Calculated properties

## ordered MgZn0.75Cd0.25LaIn (space group P-43m, #215)
GAM results
formation energy per atom: -0.23 eV/atom

## Ni3AuCu2Sb2 (space group Amm2, #38)
MACE-MPA-0 (machine-learned potential) results
formation energy per atom: 0.01 eV/atom

## Mn3Fe3PtNi (space group P4mm)
N12 results
remark: doubtful
formation energy per atom: -0.01 eV/atom

## Ni2HfSi (space group Pmma, #51)
MACE-MPA-0 (machine-learned potential) results
formation energy per atom: -0.57 eV/atom